Simulation summary

crystal	system	functional	remark	C_Q (e²qQ/h) of ⁶⁷Zn [MHz]	asymmetry parameter of the nuclear quadrupole interaction
amorphous InGaZnO4	Zn atom (bonded to 4 O; 3.96 Å from the defect) at an O vacancy (charge +2; the missing O was bonded to 2 In and 1 Zn; nearest metals In at 2.0 Å, In at 2.1 Å, Zn at 2.8 Å, Zn at 3.5 Å and Ga at 3.6 Å)	r2SCAN	such values missed their lab check; a learned potential made the glass; includes a lasting rearrangement of the glass	32.6	0.48